Simulation summary

| Formula | Symmetry | Case | Method | Remark | Result |
|---|---|---|---|---|---|
| MoTaSe$_{3}$Te | P3m1 | - | r2SCAN+D3(BJ) | - | density of states within about 0.2 eV of the Fermi level 0.464 states/eV per atom |
| Tl4Bi | P-3m1 | - | r2SCAN+SOC | - | density of states within about 0.2 eV of the Fermi level 0.479 states/eV per atom |
| β-CuPd | - | - | r2SCAN+rVV10 | - | density of states within about 0.2 eV of the Fermi level 0.833 states/eV per atom; mean Fermi velocity 3.432 10⁵ m/s; Drude plasma energy (mean over directions) 6.049 eV; resistivity times mean free path, ρλ (mean over directions) 9.414 10⁻¹⁶ Ω m² |
| SrFeCoSi2 | I-4m2 | +2.25% biaxial strain in the (001) plane | rSCAN | - | density of states within about 0.2 eV of the Fermi level 0.524 states/eV per atom |
| Ag$_{5}$Zr | Cmmm | lattice parameters set to ZrPd$_{5}$ values | HSE | - | density of states within about 0.2 eV of the Fermi level 0.450 states/eV per atom |
| TaNbCo6 | Fm-3m | - | AM05 | - | density of states within about 0.2 eV of the Fermi level 1.029 states/eV per atom |
| GaAsTe$_{2}$ | R$\bar{3}$m | - | MS0 | - | density of states within about 0.2 eV of the Fermi level 0.181 states/eV per atom; mean Fermi velocity 5.504 10⁵ m/s |
| delafossite PdRhO$_{2}$ | - | - | vdW-DF-cx | - | density of states within about 0.2 eV of the Fermi level 0.182 states/eV per atom; mean Fermi velocity 4.841 10⁵ m/s |
| WNb | P4/nmm | - | HSE12s | - | density of states within about 0.2 eV of the Fermi level 0.537 states/eV per atom; mean Fermi velocity 8.260 10⁵ m/s |
| TaZr2TiN4 | Pmm2 | on the lattice of HfZr2TiN4 | GGA-PBEsol | - | density of states within about 0.2 eV of the Fermi level 0.380 states/eV per atom |
| CuRuO$_{3}$ | Pmmm | - | HSE | - | density of states within about 0.2 eV of the Fermi level 0.167 states/eV per atom |
| Zr2VGa3 | R-3m | - | AM05 | - | density of states within about 0.2 eV of the Fermi level 0.902 states/eV per atom; spin polarisation near the Fermi level -1.92 %; largest spin moment on one atom 0.181 μB |
| SnInZnMg | P3m1 | - | r²SCAN | - | density of states within about 0.2 eV of the Fermi level 0.377 states/eV per atom; mean Fermi velocity 8.991 10⁵ m/s; Drude plasma energy (mean over directions) 6.495 eV; Drude plasma energy (in the basal plane) 6.055 eV; Drude plasma energy (along c) 7.298 eV; resistivity times mean free path, ρλ (mean over directions) 12.57 10⁻¹⁶ Ω m² |
| Zr2V2C3Si | Imm2 | on the lattice of Zr2Ta2C3Si | HSE | - | density of states within about 0.2 eV of the Fermi level 0.347 states/eV per atom |
| CoCuP | F$\bar{4}$3m | - | HSE12s | doubtful: a missing or small moment may come from starting with too little spin, or none | density of states within about 0.2 eV of the Fermi level 0.567 states/eV per atom; mean Fermi velocity 6.617 10⁵ m/s |
| InAuLaGe$_{2}$ | I$\bar{4}$m2 | - | r²SCAN | - | density of states within about 0.2 eV of the Fermi level 0.341 states/eV per atom; Drude plasma energy (mean over directions) 4.937 eV; Drude plasma energy (in the basal plane) 4.064 eV; Drude plasma energy (along c) 6.332 eV; resistivity times mean free path, ρλ (mean over directions) 17.90 10⁻¹⁶ Ω m²; resistivity times mean free path, ρλ (in the basal plane) 23.07 10⁻¹⁶ Ω m² |
| Ag2SiSn | P4/mmm | - | r2SCAN+SOC | - | density of states within about 0.2 eV of the Fermi level 0.328 states/eV per atom |
| WRh | Pmma | - | GGA-PBEsol | - | density of states within about 0.2 eV of the Fermi level 0.700 states/eV per atom; mean Fermi velocity 5.384 10⁵ m/s |
| Pd$_{2}$HfLa | P4/mmm | - | rev-vdW-DF2 | - | density of states within about 0.2 eV of the Fermi level 0.906 states/eV per atom |
| MgZnRh$_{2}$ | P4/mmm | - | LDA | - | density of states within about 0.2 eV of the Fermi level 0.743 states/eV per atom; mean Fermi velocity 4.493 10⁵ m/s |
| eta-Ti$_{3}$N$_{2}$ | - | - | LDA | - | density of states within about 0.2 eV of the Fermi level 0.541 states/eV per atom |
| AuNiMg$_{2}$ | Fm$\bar{3}$m | - | LDA | - | density of states within about 0.2 eV of the Fermi level 0.400 states/eV per atom; mean Fermi velocity 8.492 10⁵ m/s |
| W$_{5}$Nb$_{2}$ | R$\bar{3}$m | (0001) biaxial strain, ε = +0.5% | LDA | - | density of states within about 0.2 eV of the Fermi level 0.402 states/eV per atom |
| WNbSSe$_{3}$ | P3m1 | - | r2SCAN+rVV10 | - | density of states within about 0.2 eV of the Fermi level 0.447 states/eV per atom |
| W$_{2}$C$_{3}$ | P6$_{3}$/mmc | lattice parameters set to W$_{2}$N$_{3}$ values | r2SCAN+D3(BJ) | - | density of states within about 0.2 eV of the Fermi level 0.097 states/eV per atom |
| CrHf$_{2}$N | R$\bar{3}$m | - | r2SCAN-L | - | density of states within about 0.2 eV of the Fermi level 0.983 states/eV per atom; mean Fermi velocity 2.606 10⁵ m/s; spin polarisation near the Fermi level -16.91 %; largest spin moment on one atom 3.272 μB |
| Ni$_{2}$RuCa$_{2}$ | Immm | - | r²SCAN | - | density of states within about 0.2 eV of the Fermi level 0.810 states/eV per atom; Drude plasma energy (mean over directions) 3.474 eV; resistivity times mean free path, ρλ (mean over directions) 17.55 10⁻¹⁶ Ω m² |
| Nb3W3AlSn | R3 | - | r²SCAN | - | density of states within about 0.2 eV of the Fermi level 0.481 states/eV per atom |
| InCuSn$_{2}$ | P4/mmm | - | r2SCAN-L | - | density of states within about 0.2 eV of the Fermi level 0.430 states/eV per atom |
| TiHf$_{3}$P$_{4}$ | P3m1 | - | GGA-PBEsol | - | density of states within about 0.2 eV of the Fermi level 0.274 states/eV per atom |
| InB2P2Sb | P3m1 | - | PBEsol+D3(BJ) | - | density of states within about 0.2 eV of the Fermi level 0.198 states/eV per atom |
| Cu$_{5}$ZrP | P4/mmm | lattice parameters set to ZrIr$_{5}$P values | r2SCAN+SOC | - | density of states within about 0.2 eV of the Fermi level 0.668 states/eV per atom |